Computed values

| crystal | system | theory | remark | quadrupole coupling C_Q of ¹⁷O [MHz] |
|---|---|---|---|---|
| underdense amorphous InGaZnO4 of density 5.24 g/cm³ | O atom (bonded to 1 In and 1 Ga; to 2 In and 1 Ga without the defect; 1.59 Å from the defect) at interstitial H (charge -1; as a hydroxyl; nearest metals Zn at 2.4 Å, Zn at 2.4 Å, Ga at 2.6 Å, In at 2.9 Å and In at 3.5 Å) | LAK on r²SCAN geometries | such values missed their lab check; a learned potential made the glass; it may ionize in a larger cell; metals trap two of the electrons, and in HSE06 such forms are almost never as stable as charge +1 | 4.52 |